{"formula": "cubic AlIrOsTi", "sg": "F-43m", "xc": "r2SCAN", "lattice constant a [Å]": 6.081, "density [g/cm³]": 13.51, "mean distance to the nearest neighbour [Å]": 2.633}
{"formula": "HfZrGe2O8", "sg": "I-4m2", "xc": "PBEsol", "lowest optical phonon at the zone centre (negative if imaginary) [cm⁻¹]": 102.0, "mean electronic relative permittivity": 4.446, "long-wavelength refractive index (mean over directions)": 2.108, "birefringence (extraordinary less ordinary index)": 0.118}